Calculated properties

Task: estimate the a calculation of effective masses (r²SCAN on HSE06's structure, without spin-orbit coupling) result for Na₄BiInO₆ (space group C2, monoclinic).
Answer: mean hole mass 11.51 mₑ, density-of-states mass of the electrons 0.39 mₑ, electron mass in the lightest direction 0.38 mₑ, electron mass in the heaviest direction 0.44 mₑ, electrons' distance to the next band at their edge 3.86 eV and density-of-states mass of the holes 23.61 mₑ

Q: What does r²SCAN+rVV10, averaged at 300 K give for InGaS₃ (space group R3m, rhombohedral)?
A: The mean hole mass is 1.20 mₑ.

Task: estimate the a calculation of effective masses (r²SCAN on HSE06's structure, without spin-orbit coupling) result for BeGeAs2 (space group I-42d).
Answer: mean hole mass 0.32 mₑ, density-of-states mass of the electrons 0.55 mₑ, electron mass in the lightest direction 0.30 mₑ, electron mass in the heaviest direction 0.61 mₑ, electrons' distance to the next band at their edge 0.17 eV and density-of-states mass of the holes 0.91 mₑ

Q: What does r²SCAN, averaged at 300 K give for K₂Zr(BO₃)₂ (space group R3̄m, rhombohedral)?
A: The mean hole mass is 1.82 mₑ.

Task: estimate the r²SCAN, averaged at 300 K result for Tl₂Ga₂Sb₂O₇ (space group P3̄m1, trigonal).
Answer: mean hole mass 6.48 mₑ

Task: estimate the r²SCAN, averaged at 300 K result for BaCN2 (space group R-3m).
Answer: mean hole mass 1.346 mₑ

Q: What does r²SCAN+rVV10, averaged at 300 K give for Si₇AsH₇ (space group Pm, monoclinic)?
A: The mean hole mass is 0.40 mₑ.

Q: What does r²SCAN+rVV10, averaged at 300 K give for Pb₄OSe₃ (space group Pmmn, orthorhombic)?
A: The mean hole mass is 0.37 mₑ.

Q: What does r²SCAN, averaged at 300 K give for TlAlO₂ (space group Pnma, orthorhombic)?
A: The mean hole mass is 2.60 mₑ.

Q: What does r²SCAN+rVV10, averaged at 300 K give for Ba4CdZnAs4 (space group I222)?
A: The mean hole mass is 0.67 mₑ.

Task: estimate the r²SCAN+U, averaged at 300 K result for PbNi₃O₆ (space group R3, rhombohedral).
Answer: mean hole mass 3.70 mₑ

Q: What does r²SCAN+D4, averaged at 300 K give for ScTeBr (space group Pmmn, orthorhombic)?
A: The mean hole mass is 0.41 mₑ.